| formula | symmetry | system | functional | remark | result | experimental value |
|---|---|---|---|---|---|---|
| hcp Y | P6_3/mmc | (10-10) slab, 9.3 Å slab | DFT (PBEsol) | - | surface energy γ 1.08 J m-2 | - |
| CrTi3N4 | Pm-3m | - | MACE-MPA-0 (machine-learned potential) | - | polycrystalline shear modulus in the Voigt-Reuss-Hill approximation 124.8 GPa; E_VRH 316.2 GPa; elastic modulus C11 448.9 GPa; elastic modulus C12 114.9 GPa; elastic modulus C44 102.5 GPa; Hill-averaged Poisson ratio 0.267 | - |
| GeSiO4 | P2_1 | - | PET-OMAD-S (machine-learned potential) | - | average volume per atom 14.7 A^3/atom | - |
| SnGe2STe2 | Cm | - | PET-OMat-S (machine-learned potential) | - | ΔHf -0.19 eV/atom | - |
| alpha-cristobalite GeO2 | P4_12_12 | (0 0 1) slab, 12.6 Å slab | HSE06@PBE | - | calculated lowest direct band-gap energy E_dir 4.062 eV | bulk GeO2 (rutile, P42/mnm): band gap 4.68 eV |
| MoSeTe | R3m | sheet, 3 layers | PBE+D3(BJ) | - | energy of cleavage 0.68 J m-2 | - |
| Cu3Au-type Cu3Pt | - | - | DFT (PBE) | - | DOS near EF (about ±0.2 eV) 0.459 states/eV per atom | - |
| MgKAs | P6_3mc | (11-20) slab, 4.5 Å slab | revTPSS | - | EA 1.73 eV | - |
| GeSi3O8 | P2/m | bismuth at the silicon position (site 2 of 2), 1 in every 12 substituted | r2SCAN meta-GGA | - | net spin magnetisation per cell 1 Bohr magnetons; maximum local spin moment 0.153 Bohr magnetons | - |
| AlGa3N3As | P3m1 | - | DFT (PBE) | doubtful | DOS near EF (about ±0.4 eV) 0.109 states/eV per atom | - |
| Al2GaIn2P5 | R3m | - | DFT (PBEsol) | - | a 3.977 Å; c lattice constant 48.80 Å | - |
| Ge2SSe | P2_1/m | - | DFT (PBE) | - | harmonic mean of the directional hole effective masses 0.474 mₑ | - |
| SnGeSe4 | I-4 | aluminum at the tin position, doped with 20% aluminum | DFT (PBEsol) | - | a 5.663 Å; c lattice constant 10.21 Å; average distance from the dopant site to its 4 nearest neighbors 2.407 Å; relative variation of the volume per atom -4.098 % | - |
| Y2ScInN4 | C2/m | neutral Cu interstitial, 32-atom cell | DFT (PBEsol) | - | maximum atomic displacement in the host lattice 0.533 Å | - |
| Mo2WTa | Fm-3m | (1 1 0) slab, 9.0 Å slab | PET-OMAD-S (machine-learned potential) | - | surface energy γ 3.14 J m-2 | - |
| SnSi5C6 | P3m1 | neutral Si-on-Sn antisite, 48-atom cell, from the pure elements | PBE+D3(BJ) | - | formation energy -3.79 eV | - |